With r2SCAN, we obtain for WC in P-6m2, #187 (WC-type structure, in biaxial tension in (0001), equal strains in the plane, free along its normal) a length of the most stretched W–C bond at 0% biaxial strain of 2.199 Å, a length of the most stretched W–C bond at 0.8% biaxial strain of 2.207 Å, a length of the most stretched W–C bond at 2% biaxial strain of 2.219 Å, a length of the most stretched W–C bond at 4% biaxial strain of 2.240 Å, a length of the most stretched W–C bond at 6% biaxial strain of 2.261 Å and a length of the most stretched W–C bond at 8% biaxial strain of 2.283 Å.